{"compound": "bare Cu(111)", "system": "surface Cu atom (bonded to 9 Cu, and to I of the adsorbate; level with the adsorbate-free surface's top heavy atom; one of 5 alike) beside intact adsorbed HfI4, coverage 1.14 per nm²", "method": "RPBE ΔSCF on r²SCAN+rVV10 geometries", "remark": "its lab check passed, but had no case like this", "core-level Cu 2p3/2 binding energy (from the Fermi level, calibrated to one measured line) [eV]": 932.68, "core-level Cu 2p3/2 binding-energy shift (relative to the substrate's own line) [eV]": -0.13}